DFT results

compound & space group & case & functional & remark & result \\
\hline
TiVO4 & Pmc21 & - & r2SCAN & - & computed gap between filled and empty levels 0.156 eV \\
Zn$_5$Se$_2$Te$_3$ & Imm2, no. 44 & (100) facet, 4.2 Å slab & HSE06 & - & surface energy 0.22 J/m² \\
Y5S7 & C2/m & P substituting for S (site 2 of 4), 1 in 21 & HSE06 & - & substitution energy 1.74 eV \\
YNi$_2$Zn$_3$ & P6/mmm, no. 191 & neutral Zn antisite on the Y site, 36-atom supercell, referenced to the pure elements & optB88-vdW & doubtful: it includes the strain energy of another functional's geometry & defect formation energy 2.41 eV \\